First-principles data

According to rVV10, Cu2 Te3 (R-3m) (remark: without LO-TO splitting) has a top optical phonon of 149 cm-1. According to MACE-MPA-0 (machine-learned potential), Ag3 As2 Na3 (R-3m) (remark: without LO-TO splitting) has a top optical phonon of 231 cm-1.